Crystal & Symmetry & Method & Remark & Directional harmonic mean hole mass ⟨1/mh*⟩⁻¹ [m_e] \\
\hline
Li₂CrOBr₅ & Cm & TM & doubtful & 3.277 \\